{"formula": "H-terminated Ge(111) (one H per top Ge atom) with 2.4 H per nm² replaced by Br", "case": "reaction H(surface) + 1/2 Br2(g) → Br(surface) + 1/2 H2(g), 1.25 nm² slab cell", "xc": "rev-vdW-DF2//r2SCAN+rVV10", "remark": "r2SCAN+rVV10 missed its lab check on metals", "mean reaction energy (from zero up to this coverage) [eV]": -1.39}